First-principles data

CaCdO2 (P4/mmm); DFT (r2SCAN); formation energy: -2.25 eV per atom
lithium magnesium titanium oxide (Li2MgTiO4) (P4_122); DFT (r2SCAN); density: 3.51 g/cm³; energy above competing phases: -4 meV/atom; cohesive energy: 5.51 eV/atom
yttrium tin bromide (Y3SnBr5) (C2/m); r2SCAN+rVV10; volume: 32.2 Å³ per atom
lutetium platinum germanide (LuPtGe) (P-6m2); DFT (r2SCAN); density: 13.08 g/cm³; energy above competing phases: 48 meV/atom; cohesive energy: 5.76 eV/atom; states at Fermi level: 0.36 per eV per atom
RbSc2Cl2F5 (I4/mmm); r2SCAN+rVV10; bulk modulus: 30 GPa
lithium vanadium oxide (Li2VO3) (C2/m); r2SCAN+U; formation energy: -2.46 eV per atom
orthorhombic sodium perchlorate (Cmcm); DFT (PBE); theoretical band gap: 5.44 eV
cobalt platinum oxide (Co3PtO6) (R3); DFT (r2SCAN); energy above competing phases: 125 meV/atom
LaGeI (P4/nmm); r2SCAN+rVV10; net magnetic moment: 0.00 μB per atom
ordered Sr0.5Ca0.5F2 (R-3m), gap: HSE06, wavelength: 589, thickness: 500; r2SCAN with independent particles and HSE06's gap; electronic permittivity by independent particles: 2.14
Sr4CoFeN4 (Cm); DFT (r2SCAN); largest atomic moment: 2.46 μB; magnetisation: 0.00 T; lead of parallel spins over the best other order: -179 meV per magnetic atom
lithium nickel aluminum oxide (Li3Ni2AlO6) (C2/m); r2SCAN+U; formation energy: -2.02 eV per atom
uranium platinum gallium silicide (UPt2GaSi) (P4/nmm); DFT (r2SCAN); volume: 18.0 Å³ per atom
manganese rhodium boride (Mn2Rh2B) (P4/mmm); DFT (r2SCAN); largest atomic moment: 4.36 μB; magnetisation: 0.17 T; size of the spin polarisation at Fermi level: 76 %; lead of parallel spins over the best other order: -194 meV per magnetic atom
GaSbO4 (gallium antimonate) (I4_1md); the study of doping limits (r2SCAN+rVV10, against HSE06's band edges); p-type doping limit above the valence-band top: 1.60 eV; n-type doping limit below the conduction-band bottom: -0.69 eV
zinc aluminum phosphide (Zn4AlP) (F-43m); DFT-LDA; density: 1.72 g/cm³